First-principles data

[rigid-ion Morse (force field)] polar orthorhombic zirconium dioxide, +1.5% shear strain between [010] and [100]: energy difference ΔE with respect to the unstrained lattice = 1.342 meV/atom, shear stress τ = 2.512 GPa
[rMS-RPBEl] Hf₄Pt₃Co (space group Pm): volume per atom = 17.7 Å3/atom